Calculated properties

With DFT-LDA, we obtain for polar orthorhombic (Pca21) HfO2 with Zr on 50% of the cation sites (stress-free, one quasi-random Hf16Zr16O64 cell) (remark: not checked against measurements) a Hill-averaged bulk modulus of 232 GPa and a VRH shear modulus of 116 GPa. With r²SCAN+rVV10, we obtain for polar orthorhombic HfO2 (space group 29) with cation-site Ni at 3.12% and compensating O vacancies on 1.56% of the O sublattice (stress-free, one quasi-random Hf31NiO63 cell) (remark: not checked against measurements) a Hill-averaged bulk modulus of 220 GPa and a VRH shear modulus of 113 GPa. Calculations on titanium-doped Hf0.5Zr0.5O2 in the polar Pca2_1 phase, Ti on 9.38% of cation sites (stress-free, one quasi-random Zr15Hf14Ti3O64 cell) with DFT (PBEsol) (remark: not checked against measurements) yield a Hill-averaged bulk modulus of 164 GPa and a VRH shear modulus of 99 GPa. Calculations on polar orthorhombic HfO2 (space group 29) with cation-site Cr at 18.8% and compensating O vacancies on 4.69% of the O sublattice (stress-free, one quasi-random Hf26Cr6O61 cell) with r2SCAN meta-GGA (remark: not checked against measurements; uncertain, as one strain is very soft) yield a Hill-averaged bulk modulus of 171 GPa and a VRH shear modulus of 80 GPa. With r²SCAN+rVV10, we obtain for Sr-doped monoclinic ZrO2 (P21/c) with Sr on 9.38% of cation sites and charge-compensating vacancies on 4.69% of O sites (stress-free, one quasi-random Zr29Sr3O61 cell) (remark: not checked against measurements) a Hill-averaged bulk modulus of 188 GPa and a VRH shear modulus of 76 GPa. Calculations on P21/c-phase ZrO2 with 6.25% of cation sites Y, 6.25% of cation sites Sc and 3.12% of O sites vacant to compensate charge (stress-free, one quasi-random Zr28Y2Sc2O62 cell) with r²SCAN+rVV10 (remark: not checked against measurements) yield a Hill-averaged bulk modulus of 191 GPa and a VRH shear modulus of 86 GPa. Calculations on Pca2₁ ZrO2 with 6.25% Al on cation sites and compensating vacancies on 1.56% of O sites, dopants filling adjacent cation planes perpendicular to the b axis in turn (stress-free, Zr30Al2O63 cell) with r²SCAN+rVV10 (remark: not checked against measurements) yield a Hill-averaged bulk modulus of 195 GPa and a VRH shear modulus of 91 GPa. With r²SCAN+rVV10, we obtain for ZrO2 in the polar orthorhombic Pca2_1 structure with Al replacing 3.12% and Sc replacing 3.12% of the cations, charge-balanced by vacancies on 1.56% of the O sites (stress-free, one quasi-random Zr30AlScO63 cell) (remark: not checked against measurements) a Hill-averaged bulk modulus of 196 GPa and a VRH shear modulus of 90 GPa. With r²SCAN+rVV10, we obtain for cation–anion codoped Pca2₁ Hf0.5Zr0.5O2 (La on 6.25% of cation sites, F on 3.12% of anion sites) (stress-free, one quasi-random Hf15Zr15La2O62F2 cell) (remark: not checked against measurements) a Hill-averaged bulk modulus of 208 GPa and a VRH shear modulus of 103 GPa. Calculations on tetragonal (P42/nmc) HfO2 with Ti on 3.12% of the cation sites (stress-free, one quasi-random Hf31TiO64 cell) with r²SCAN+rVV10 (remark: not checked against measurements) yield a Hill-averaged bulk modulus of 202 GPa and a VRH shear modulus of 55 GPa. Calculations on P21/c-phase ZrO2 with 12.5% of cation sites La, 6.25% of cation sites Si and 3.12% of O sites vacant to compensate charge (stress-free, one quasi-random Zr26La4Si2O62 cell) with r²SCAN+rVV10 (remark: not checked against measurements) yield a Hill-averaged bulk modulus of 160 GPa and a VRH shear modulus of 74 GPa. With r²SCAN+rVV10, we obtain for the P42/nmc polymorph of ZrO2 with an overall cation-site La occupancy of 6.25%, a compensating O-site vacancy fraction of 1.56% and the dopants ordered to fill contiguous cation planes one at a time, perpendicular to the polar polymorph's c axis (stress-free, Zr30La2O63 cell) (remark: not checked against measurements) a Hill-averaged bulk modulus of 187 GPa and a VRH shear modulus of 74 GPa. With r²SCAN+rVV10, we obtain for ZrO2, tetragonal, S.G. P42/nmc, cation sites 3.12% Ca and 6.25% Ta (stress-free, one quasi-random Zr29Ta2CaO64 cell) (remark: not checked against measurements) a Hill-averaged bulk modulus of 184 GPa and a VRH shear modulus of 60 GPa. Calculations on ZrO2, tetragonal, S.G. P42/nmc, cation sites 6.25% Gd and 6.25% Nb (stress-free, one quasi-random Zr28Gd2Nb2O64 cell) with r²SCAN+rVV10 (remark: not checked against measurements) yield a Hill-averaged bulk modulus of 188 GPa and a VRH shear modulus of 65 GPa. With DFT-LDA, we obtain for polar orthorhombic (Pca21) Hf0.5Zr0.5O2 with Se on 3.12% of the anion sites (stress-free, one quasi-random Hf16Zr16O62Se2 cell) (remark: not checked against measurements) a Hill-averaged bulk modulus of 216 GPa and a VRH shear modulus of 93 GPa. With DFT-LDA, we obtain for polar orthorhombic (Pca21) Hf0.5Zr0.5O2 with Ca on 6.25% of the cation sites and Nb on 12.5% of the cation sites (stress-free, one quasi-random Hf13Zr13Nb4Ca2O64 cell) (remark: not checked against measurements) a Hill-averaged bulk modulus of 216 GPa and a VRH shear modulus of 106 GPa.